Calculated properties

## CsRbLi4As2 in Pmm2, Mg substituting for Li (site 1 of 2), 1 in 16
r2SCAN results
a-axis length: 4.465 angstrom
unit cell dimension b: 7.089 angstrom
c-axis lattice parameter: 6.783 angstrom
average of the 6 shortest interatomic distances from the doping site: 2.699 angstrom
relative variation of the volume per atom: 3.211 %

## BaSr2Lu2O5Te in I4mm
r2SCAN results
V/N: 19.5 A^3/atom

## Ga6In2As7Sb in Cm
PET-OMAD-S (machine-learned potential) results
arithmetic mean of the Voigt and Reuss shear moduli: 30.87 GPa
Hill-averaged Young's modulus: 78.52 GPa
largest normal-mode wavenumber at the simulation cell's Brillouin-zone center: 247.9 cm⁻¹
Voigt-Reuss-Hill Poisson ratio ν_VRH: 0.272
Vickers hardness (empirical model): 4.662 GPa
longitudinal wave speed cL in a polycrystal: 4.257 km/s

## InAl2GaBP5 in Cm
PET-OMat-S (machine-learned potential) results
longitudinal wave speed cL in a polycrystal: 6.410 km/s
transverse acoustic velocity vT in polycrystalline form: 3.586 km/s
Debye temperature ΘD from the average sound velocity: 437.5 K